Calculated properties

tetragonal MoWO6 in P4/n / rev-vdW-DF2 (remark: doubtful: the cell and its end members may not have kept one structure) / enthalpy of mixing ΔH_mix from the P4/ncc end members WO3 and MoO3 5.204 meV per atom